Simulation summary

optB88-vdW//r2SCAN+rVV10 run on methylated amorphous SiO2 (a model of SiOCH), with 2.8 Si-CH3 and 1.4 OH per nm², carrying the product of C-H* + RuO4 → C-(RuO4·H)*, reaction RuO2(OH)(μ-O)* + H2 → RuHO(OH)2(μ-O)*, 1.45 nm² surface unit cell (remark: not checked against measurements; one patch of a glass that a learned potential made; the slab may have a lower form) finished: activation barrier (from the adsorbed state) = 1.21 eV, transition-state energy (relative to the separated reactants) = 1.12 eV, reaction energy (from the separated reactants to the adsorbed products) = -0.66 eV
HSE06-D3(BJ)//r2SCAN+rVV10 run on Si(100)-(2×1), with one I on each dimer atom, etch step (*Si)2(*SiI)SiI + I(g) → (*Si)2SiI2 + *SiI• (I• breaking the Si-Si dimer bond), 1.18 nm² cell (remark: this method missed its lab check on barriers; a higher saddle may lie on the way; includes the strain of a crowded layer; semilocal DFT tends to lower or remove radicals' barriers; the saddle may be that of another motion) finished: activation barrier (from the adsorbed state) = 1.29 eV
rev-vdW-DF2//r2SCAN+rVV10 run on a-Si3N4 with 4.3 NH2/nm² and 4.3 NH/nm², reaction C5HF6O2* + H2 → Hhfac + H* at a full inhibitor layer of hexafluoroacetylacetone (enol) (bound by Hhfac + NH2* → C5HO2F6* + NH3; 1.7 per nm²), 1.16 nm² surface unit cell (remark: r2SCAN+rVV10 missed its lab check on layers' densities and losses; its edge-sharing tetrahedra may be unusually reactive; one patch of a glass that a learned potential made; the slab has a lower form) finished: activation barrier (from the adsorbed state) = 1.93 eV, transition-state energy (relative to the separated reactants) = 1.87 eV, reaction energy (from the separated reactants to the adsorbed products) = 0.47 eV, reaction energy (from the separated reactants to the separated products) = 1.06 eV, desorption energy of the gaseous product = 0.59 eV
rev-vdW-DF2//r2SCAN+rVV10 run on otherwise H-covered Si(001)-2×1, with its top layer of Ge, reaction B2H6(g) → BH3* + BH3(g) (dissociative adsorption) at the two atoms of one dimer (bare Ge and bare Ge), 2.36 nm² cell (remark: r2SCAN+rVV10 missed its lab check on barriers; the products lie above the transition state; the saddle covers only part of the step) finished: activation barrier (from the adsorbed state) = 0.54 eV, transition-state energy (relative to the separated reactants) = 0.21 eV, overall barrier (largest rise from any state to a later one, desorption included) = 1.03 eV
r2SCAN+rVV10 run on amorphous WO3 with 4.1 OH per nm² (a model of tungsten's native oxide), reaction O-H* + Ru(EtCp)2 → O-Ru(EtCp)* + EtCpH (Ru(EtCp)2 = bis(ethylcyclopentadienyl)ruthenium), 1.46 nm² cell (remark: this method missed its lab check on barriers; a lower path may exist; one patch of a glass that a learned potential made) finished: activation barrier (from the adsorbed state) = 1.04 eV, transition-state energy (relative to the separated reactants) = -0.12 eV